Calculated properties

We ran DFT-HSE06 on monoclinic Al<sub>2</sub>Cu<sub>4</sub>Sr<sub>3</sub> (C2/m, #12) and found that its average DOS within approximately ±0.4 eV of the Fermi level is 0.412 states/eV per atom. We ran DFT (LDA) on Cu4GaP10 (R3m) and found that its average DOS within approximately ±0.4 eV of the Fermi level is 0.335 states/eV per atom. When a neutral Sr-on-Mg antisite (site 1 of 3) in tetragonal Al<sub>2</sub>Mg<sub>6</sub>Sr (P4/mmm, #123) (72-atom cell) is calculated with DFT-HSE06, the average DOS within approximately ±0.4 eV of the Fermi level is 0.371 states/eV per atom. We ran DFT-r2SCAN on orthorhombic Nb<sub>4</sub>Ta<sub>2</sub>Ti<sub>3</sub> (Fmmm, #69) and found that its average DOS within approximately ±0.4 eV of the Fermi level is 1.528 states/eV per atom. We ran DFT-PBEsol on a Zn dopant on a Pd site (next to 6 Ga and 3 U) in hexagonal GaPdU (P-62m, #189) (16.7% Zn) and found that its average DOS within approximately ±0.4 eV of the Fermi level is 1.887 states/eV per atom, its spin polarization ratio near the Fermi energy is 69.13 %, its M<sub>tot</sub> per cell is 13.69 μ_B and its maximum spin magnetic moment on a single atom is 1.992 μ_B. When trigonal Hf<sub>4</sub>N<sub>6</sub>TiZr (P3, #143) is calculated with MGGAC, the average DOS within approximately ±0.4 eV of the Fermi level is 0.271 states/eV per atom. When orthorhombic MoNbS<sub>8</sub>Ta<sub>2</sub> (Pmm2, #25) is calculated with optB88-vdW, the average DOS within approximately ±0.4 eV of the Fermi level is 0.566 states/eV per atom. When neutral O in an interstitial position in hexagonal Rh<sub>3</sub>Y<sub>7</sub> (P6<sub>3</sub>mc, #186) (40-atom cell) is calculated with DFT-r2SCAN, the average DOS within approximately ±0.4 eV of the Fermi level is 0.967 states/eV per atom. We ran DFT-r2SCAN on a Pb dopant on an In site in antiperovskite InNSc<sub>3</sub> (1 in 7) and found that its average DOS within approximately ±0.4 eV of the Fermi level is 0.480 states/eV per atom. We ran DFT-PBEsol on a neutral Ni-on-Pd antisite (next to 4 Co, 5 Ni and 3 Pd) in monoclinic Co<sub>2</sub>Ni<sub>3</sub>Pd<sub>3</sub> (Cm, #8) (24-atom cell) and found that its average DOS within approximately ±0.4 eV of the Fermi level is 1.274 states/eV per atom, its spin polarization ratio near the Fermi energy is -64.76 %, its M<sub>tot</sub> per cell is 19.96 μ_B and its maximum spin magnetic moment on a single atom is 1.869 μ_B. When a Sc dopant on a Ta site (site 2 of 2) in monoclinic C<sub>3</sub>Si<sub>2</sub>Ta (Cm, #8) (1 in 6) is calculated with r²SCAN+SOC, the average DOS within approximately ±0.4 eV of the Fermi level is 0.196 states/eV per atom. When rhombohedral C<sub>4</sub>HfZr<sub>3</sub> (R-3m, #166) is calculated with DFT-r2SCAN, the average DOS within approximately ±0.4 eV of the Fermi level is 0.137 states/eV per atom.